| Formula | Space group | Case | Theory | Remark | Lowest zone-center optical phonon frequency (negative if imaginary) [cm-1] |
|---|---|---|---|---|---|
| La-Y-Bi compound LaYBi₂ | #166 | +1% biaxial strain in (101̄0), no Poisson relaxation | DFT-PBEsol | - | 81.20 |
| V-Fe-Rh-Pt compound VFeRhPt | #47 | - | DFT (r2SCAN) | doubtful | 114.1 |
| TiNbMo4 | F-43m | - | DFT-PBEsol | - | 149.2 |
| Mo-Ag-Cu compound Mo₂Ag₂Cu | #107 | at 4 GPa | PET-OMat-S (machine-learned potential) | - | 77.98 |